Calculated properties

Compound, Symmetry, System, Method, Remark, Result
InAuTe2, R3m, -, DFT (PBE), -, D(E) averaged from about 0.2 eV below to about 0.2 eV above EF 0.241 states/eV per atom; ⟨vF⟩ 3.976 10⁵ m/s
SnNiAu2, Fm-3m, -, DFT (PBEsol), -, D(E) averaged from about 0.2 eV below to about 0.2 eV above EF 0.573 states/eV per atom; ⟨vF⟩ 6.134 10⁵ m/s
GaInBAs3, P3m1, -, DFT (PBE), -, D(E) averaged from about 0.2 eV below to about 0.2 eV above EF 0.051 states/eV per atom; GH 35.35 GPa; polycrystalline Young's modulus (Hill) 89.69 GPa; elastic constant C11 102.7 GPa; elastic constant C12 43.13 GPa; elastic constant C13 34.48 GPa
PdTiZr2Si4, Pm, -1.2% biaxial strain in the (001) plane, DFT (PBEsol), -, D(E) averaged from about 0.2 eV below to about 0.2 eV above EF 0.566 states/eV per atom
WGeSi, I4mm, "+3% biaxial strain in the (001) plane, other dimensions held", SCAN, -, D(E) averaged from about 0.2 eV below to about 0.2 eV above EF 0.102 states/eV per atom
CuNiHf2, Amm2, -1% biaxial strain in the (001) plane, DFT (PBEsol), -, D(E) averaged from about 0.2 eV below to about 0.2 eV above EF 0.975 states/eV per atom; ⟨vF⟩ 2.183 10⁵ m/s; ΔE vs. the undeformed cell 2.608 meV/atom
Co3Fe, Pmmm, -, DFT (PBEsol), -, D(E) averaged from about 0.2 eV below to about 0.2 eV above EF 1.002 states/eV per atom; ⟨vF⟩ 3.045 10⁵ m/s; electron spin polarization in an energy window around EF -55.41 %; maximum local spin moment 2.439 Bohr magnetons
AgGeF6, P-1, -, PW91, -, D(E) averaged from about 0.2 eV below to about 0.2 eV above EF 0.625 states/eV per atom
GaAgPtIn, F-43m, -, SCAN, doubtful, D(E) averaged from about 0.2 eV below to about 0.2 eV above EF 0.305 states/eV per atom
Be2LiSiGe, P4/nmm, -, r2SCAN meta-GGA, -, D(E) averaged from about 0.2 eV below to about 0.2 eV above EF 0.204 states/eV per atom
elemental silver (Ag), Fm-3m, -, WC, doubtful, D(E) averaged from about 0.2 eV below to about 0.2 eV above EF 0.260 states/eV per atom
AlGa3AsSb3, P3m1, "+2% biaxial strain in the (10-10) plane, other dimensions held", DFT (PBE), -, "D(E) averaged from about 0.2 eV below to about 0.2 eV above EF 0.041 states/eV per atom; ΔE vs. the undeformed cell 7.812 meV/atom; average in-plane normal stress (+ tensile, − compressive) 2.185 GPa"